{"compound": "hydroxylated α-cristobalite SiO2(101) (single silanols, 4.9 OH/nm²)", "system": "reaction In-O-H* + Sn(NMe2)4 → In-O-Sn(NMe2)3* + HNMe2 (next cycle's ligand exchange; following O-H* + InMe3 → O-InMe2* + CH4 and then O-InMe2* + H2O → O-InMe(OH)* + CH4 and then O-InMe(OH)* + H2O → O-In(OH)2* + CH4; the grafted In is bonded to one O and one OH of the surface), computational cell spanning 1.63 nm^2", "method": "r2SCAN+rVV10", "remark": "the starting surface has a lower form", "equilibrium length of the product's newly created Sn-O bond [Å]": 1.96}